Calculated properties

Calculations on O_C substitutional defect in the C core of a pure-edge Lomer dislocation in carborundum (No. 216) (Burgers vector 1/2⟨110⟩, line along ⟨110⟩, glide plane (001), core structure: 5/7 ring, one defect per 12.3 Å of line) with HSE06 on r²SCAN geometries (remark: the same calculation in r2SCAN missed its lab check in Si; may be much too strong, as the cell's other dislocations add to the shear; the crystal between the cell's cores is strongly sheared) yield a binding energy to the dislocation (positive = attractive) at a Fermi level 0.34 eV above the VBM of 1.22 eV and a binding energy to the dislocation (positive = attractive) at a Fermi level 2.18 eV above the VBM of 1.80 eV.